First-principles data

| compound | space group | case | method | remark | result |
|---|---|---|---|---|---|
| amorphous-phase Ga2O3 | - | O atom (bonded to 3 Ga; 3.05 Å from the defect) at interstitial H (charge +1; as a hydroxyl; nearest metals Ga at 2.4 Å, Ga at 2.5 Å, Ga at 3.0 Å, Ga at 3.1 Å and Ga at 3.2 Å) | LAK on r²SCAN geometries | such values missed their lab check; a learned potential made the glass | ¹⁷O quadrupole coupling constant (C_Q) 5.52 MHz |
| Mo3Al | Pm-3n | Be diffusion by exchange with a vacancy, from substitutional Be on the Mo sublattice plus an Mo vacancy, the most stable pair having Be on an Al site | PBEsol on r²SCAN geometries | not checked against measurements; the host rearranges differently round the pair and the lone vacancy | binding energy of the solute–vacancy pair (positive values mean binding) 0.74 eV |
| Mo (molybdenum) | Im-3m | W_Mo-H_i pair, pair at 4.80 Å in a cell of 108 lattice sites, no bridging host atoms, 4 Mo in the first shell of H | r²SCAN | - | shortest hydrogen-molybdenum distance 1.83 angstrom |
| acetic acid-assisted hydrolysis of the Si-N bond of Si(OH)3-N(SiH3)2 (a cluster model of silicon nitride) in aqueous solution | - | 1 M etchant, 3 more waters treated explicitly, associative channel | LC-ωPBE-D3(BJ)/SMD//B3LYP-D4 | this method missed its lab check; ωB97M-V's Si-N barriers are far below those from measured etch rates | ΔG‡ at 25 °C (maximum rise in G from the reactants or any prior minimum) 78.6 kJ mol⁻¹; log10 of the Eyring rate constant per bond (s⁻¹) at 25 °C and 1 M etchant -1.0 |
| aqueous cleavage of the Si-O bond of Si(OH)2-O in the ring Si(OH)2O(SiH2O)4 (a cluster model of SiO2) by HF with H3PO4 | - | 1 M pre-complexed etchant, +3 explicit H2O, associative route | PBE0-D3(BJ)/SMD//B3LYP-D4 | this method missed its lab check; in ωB97M-V/SMD it lies below a neighboring minimum, so is no barrier from that side | TS2 free energy referenced to the free reactants (H-transfer step, T = 25 °C) 26.0 kJ mol⁻¹ |
| monoclinic hafnium dioxide | - | nearest-neighbor Y_Hf–v_O pair, at the O site with 3 Hf neighbors (average distance 2.08 Å), spin moment 1 μB in the 0 charge state and 0 μB in the -1 charge state | DD-r²SCAN | such values missed their lab check | emission bandwidth at 0 K for electron capture by a center of charge 0 0.47 eV |
| amorphous In-Ga-Zn oxide (In:Ga:Zn = 2:1:2) | - | O atom (bonded to 1 In and 2 Ga; 2.60 Å from the defect) at an O vacancy with one H 2.9 Å away (charge -1; as H on metal; the missing O was bonded to 2 Ga and 1 Zn; the metals nearest to the vacant site are In at 2.1 Å, In at 2.1 Å, Zn at 2.2 Å, Zn at 3.3 Å and Ga at 3.4 Å) | HSE06 on r²SCAN geometries | such values missed their lab check; a learned potential made the glass; it may ionize in a larger cell; metals trap two of the electrons, and in HSE06 such forms are almost never as stable as charge +1; includes a lasting rearrangement of the glass | ¹⁷O quadrupole coupling constant (C_Q) 5.20 MHz |
| bare Cu(111) surface | - | one impact of a neutral 25 eV F atom, 0° incidence along the surface normal, b = 0.71 Å and b = 1.90 Å for two top-layer Cu atoms, Ts = 0 K | PBEsol molecular dynamics | not checked against measurements; one trajectory, not a mean | number of broken bonds remaining in the slab 0.00 |
| H_i near the interfaces of the HfO2/SiO2/Si(110) stack | - | 1.8 Å into the amorphous SiO2 from interface 1, the upper (110) face of Si against SiO2, bonded to 1 O at charge +1, bonded to 1 Hf + 1 Si at charge -1 | HSE06 | one site in one model | spin-only total magnetic moment of the supercell, charge state +1 0.00 μB; shortest bond distance from the H atom, to a neighbouring O, charge state +1 0.991 angstrom; q_IAO(H), charge state +1 0.40 e |
| reaction Co(acac)3* → Co(CH3C(O)CHC(CH2)O)(acac)2* + H* on Si-terminated CoSi2(111) precovered with 2.0 N(CH3)2 per nm² | - | 1.49 nm² cell, acac: acetylacetonate | r²SCAN+rVV10//rev-vdW-DF2 | the same calculation in rev-vdW-DF2 missed its lab check on clean surfaces' barriers | activation barrier relative to the adsorbed reactant 1.35 eV; ETS − E(gas-phase reactant) 0.31 eV |
| SiF-Si bond at a vertex of a ten-atom silicon cage with H caps, as on Si(111), under oxidation by ClO⁻ in water | - | extra explicit H2O: 3, etchant: 1 mol/L, reaction type: multistep oxidation | ωB97M-V/SMD//B3LYP-D4 | this method missed its lab check; the vibrations don't confirm a saddle; only the oxidant's O transfer was searched, and its Cl transfer may be much faster | electronic part (gas phase) of the Gibbs activation barrier at 25 °C -75.3 kJ mol⁻¹; implicit solvation term in ΔG‡ (25 °C) 48.7 kJ mol⁻¹; contribution of the zero-point energy change to the free energy of activation at 25 °C 8.5 kJ mol⁻¹; ΔH_therm contribution to ΔG‡(25 °C) -1.9 kJ mol⁻¹; entropic contribution (−TΔS‡) to the Gibbs free energy of activation at 25 °C 60.9 kJ mol⁻¹ |
| zinc-blende gallium(III) arsenide | F-43m | nearest-neighbor Sn_Ga–v_Ga pair, charge 0, spin 1, about Cs symmetry, nucleus: As with 4 Ga at 2.45 to 2.48 Å, 4.1 Å from the atom with the most spin, mean of 2 alike | PBEsol on HSE06 geometries | probably depends on the cell's size | eQV_zz/h at the ⁷⁵As nucleus 10.0 MHz; Voronoi spin population of the atom 0.043 electrons |
| amorphous gallium zinc oxide with an atomic Ga:Zn ratio of 1:1 | - | Zn atom (neighbours O at 1.96, 1.99 and 2.10 Å; H at 1.57 Å; nearest metal Zn at 2.59 Å; 1.57 Å from the defect) at interstitial H (charge -1; as H on metal; nearest metals Zn at 1.6 Å, Zn at 2.0 Å, Zn at 3.2 Å, Ga at 3.2 Å and Zn at 3.5 Å) | r²SCAN ΔSCF | not checked against measurements; a learned potential made the glass; usually not the lowest form at this charge; without the cell's charged background, about 0.2 eV higher per unit of positive charge | Zn 2p BE shift vs. mean Zn BE of the defect-free film -0.09 eV |
| Si on C's site near the interface of SiO2 on 4H-SiC(11-20) | - | 2.0 Å into the 4H-SiC from interface 1, at a site bonded to 4 Si | HSE06 | one site in one model; this method missed its lab check | one third of the trace of the 29Si hyperfine tensor A, atom with the most spin, charge state +1 -202.0 MHz |
| tetragonal germanium oxide | - | He hopping between interstitial positions, path: the lowest for long-range travel along one line, charge 0 | PBEsol | not checked against measurements | migration energy ΔEm 0.15 eV; migration volume (positive if pressure raises the barrier) 0.5 Å3; strain derivative of the migration barrier for biaxial strain in the (001) plane (tensile positive) -19 meV/%; change in migration barrier per unit tensile strain, uniaxial stress along [100] -5 meV/% |
| reaction Rh(acac)(cod)* → Rh(CH3C(O)CHC(CH2)O)(cod)* + H* on Rh(111) precovered with 4.5 C2H5 per nm² | - | 1.57 nm² cell, acac: acetylacetonate, cod: 1,5-cyclooctadiene | harmonic transition-state theory on RPBE//rev-vdW-DF2 | may be too fast, as any rise to the separated fragments isn't counted; the reactant is unbound in this method, so this means little | log10 of the rate constant of the forward reaction in s⁻¹ at 200 °C -5.2; log10 of the rate constant of the forward reaction in s⁻¹ at 300 °C -2.1; log10 of the rate constant of the forward reaction in s⁻¹ at 400 °C 0.1 |